Formula; Symmetry; Functional; Result
Ag2 P2 Si1; I-42d; r2SCAN + SOC; "valence-band spin splitting 0.00 meV; conduction-band spin splitting 0.00 meV"
Ag1 Br3 Li1 Tl1; P2_1/m; r2SCAN + SOC; "valence-band spin splitting 0.00 meV; valence-band linear Rashba/Dresselhaus spin-splitting coefficient 0.00 eV Å; conduction-band spin splitting 0.00 meV; spin-splitting parameter α of the conduction band 0.00 eV Å"